rutile GeO2 in P42/mnm, interstitial Fe, in the lowest form on its migration path / r2SCAN meta-GGA (remark: not checked against measurements) / relaxation volume (charge +2, Fermi level at the valence band top): 14.0 Å³ / relaxation volume (charge +2, Fermi level at the conduction band bottom): 30.5 Å³
diffusion of the Ni self-interstitial along the coincidence interface of Si-terminated NiSi2(111) with O-terminated α-quartz SiO2(0001), domain-matched at 7:4 surface unit cells, 19.1° twist, SiO2 carrying strains of 2.4% and 2.4% / GGA-PBEsol (remark: the same calculation in r2SCAN missed its lab check; an idealized interface; a path might leave an antisite behind) / migration barrier in the easiest direction minus the bulk's: 0.14 eV / migration barrier in the easiest direction minus the bulk's, plus the segregation energy: -1.25 eV